How well do first-principles methods describe Sr2Bi (I4/mmm)?

Lattice constant c: calculated: PBEsol 17.9 Å; PBE 18.14 Å; r²SCAN 18.06 Å | expt.: 17.68 Å (La2Sb type, X-ray diffraction)
Density: calculated: PBEsol 5.614 g/cm³; rev-vdW-DF2 5.53 g/cm³; r2SCAN+rVV10 5.49 g/cm³; r²SCAN 5.38 g/cm³; PBE 5.32 g/cm³ | expt.: 5.75 g/cm³ (La2Sb type, X-ray diffraction)
Lattice constant a: calculated: PBE 5.143 Å; r²SCAN 5.124 Å; PBEsol 5.039 Å | expt.: 5.01 Å (La2Sb type, X-ray diffraction)